When AgCuAl<sub>2</sub> (No. 187) (+3% (10-10) biaxial strain) is calculated with EAM (force field), the energy relative to the unstrained cell is 10.76 meV/atom and the mean in-plane stress, positive in tension is 3.501 GPa.